formula; symmetry; case; functional; result
MnCoFe6Ni16; Cmmm; -; PBEsol; "N(E) within ~0.4 eV of EF 0.989 states/eV per atom; spin polarisation of the electronic states near the Fermi level -38.05 %; Hill-averaged shear modulus GH 106.2 GPa; Young's modulus E in the Hill approximation 273.9 GPa; highest Γ-point phonon frequency of the simulation cell 321.2 cm⁻¹; max. atomic spin moment ms 2.800 Bohr magnetons"
Sn2Mo; I4/mcm, no. 140; neutral Mo vacancy, 24-atom host supercell; HSE06; N(E) within ~0.4 eV of EF 0.443 states/eV per atom
TiZrHf2N4; P4/mmm, no. 123; -; PBEsol; N(E) within ~0.4 eV of EF 0.369 states/eV per atom
Sr2PtAl; R3m; neutral Sr interstitial, 28-atom cell; HSE06; N(E) within ~0.4 eV of EF 0.674 states/eV per atom
rock salt hafnium nitride; -; -; r2SCAN; N(E) within ~0.4 eV of EF 0.290 states/eV per atom
Ti4CaO8; R-3m, no. 166; -; PBEsol; N(E) within ~0.4 eV of EF 0.527 states/eV per atom
AlW5N6; P3m1, no. 156; neutral W vacancy (site 1 of 5), 48-atom host supercell; HISS; N(E) within ~0.4 eV of EF 0.382 states/eV per atom
Ni2Ru4VTi; Cmmm, no. 65; -; optB86b-vdW; N(E) within ~0.4 eV of EF 0.911 states/eV per atom
C15 V2Ta; -; -; PBEsol; N(E) within ~0.4 eV of EF 1.305 states/eV per atom
Ga6NAs4Sb; Cm; neutral As vacancy (site 4 of 4), 36-atom cell; LDA; N(E) within ~0.4 eV of EF 0.140 states/eV per atom
Ag12Ba; C2/m, no. 12; neutral Ag self-interstitial, 26-atom host supercell; r2SCAN; N(E) within ~0.4 eV of EF 0.273 states/eV per atom
GaMnGe; P4/nmm, no. 129; Si-on-Ga substitution, 1/8 substitution; r2SCAN+rVV10; "N(E) within ~0.4 eV of EF 0.456 states/eV per atom; spin polarisation of the electronic states near the Fermi level -19.39 %; total magnetization of the cell 24.44 Bohr magnetons; max. atomic spin moment ms 3.332 Bohr magnetons"